Within r²SCAN, YbLuGa4 (space group Imm2) is found to have a shear modulus of 42 GPa and a Young's modulus of 106 GPa.
Cs2PbCuCl6 (space group I4/mmm) was studied in r²SCAN+rVV10, where its shear modulus equals 12 GPa and its Young's modulus equals 31 GPa.
PbB2O3F2 (space group Pba2) was studied in r²SCAN+rVV10, where its shear modulus equals 53.1 GPa and its Young's modulus equals 131 GPa.
MgGa2Te4 (space group I-4) was studied in r²SCAN, where its shear modulus equals 17 GPa and its Young's modulus equals 42 GPa.
ZrBH (space group R-3m) was studied in GGA-PBE, where its shear modulus equals 129 GPa and its Young's modulus equals 313 GPa.
TiMn2Si6 (space group C222) was studied in r²SCAN, where its shear modulus equals 137.5 GPa and its Young's modulus equals 303 GPa.
Within r²SCAN, EuLu2O4 (space group Cmcm) is found to have a shear modulus of 73 GPa and a Young's modulus of 187 GPa.
Within r²SCAN, LuMgAg (space group P-62m) is found to have a shear modulus of 18 GPa and a Young's modulus of 50 GPa.
C20Sb3O2F5 (space group P-1) was studied in r²SCAN+rVV10, where its shear modulus equals 61 GPa and its Young's modulus equals 147 GPa.
Within r²SCAN, Ta4NiSi (space group P4/mcc) is found to have a shear modulus of 133 GPa and a Young's modulus of 335 GPa.
Within r²SCAN+U, Cu4CrBr6Cl (space group F-43m) is found to have a shear modulus of 11 GPa and a Young's modulus of 29 GPa.
La2IrAu3Ga4 (space group P4mm) was studied in r²SCAN, where its shear modulus equals 27 GPa and its Young's modulus equals 74 GPa.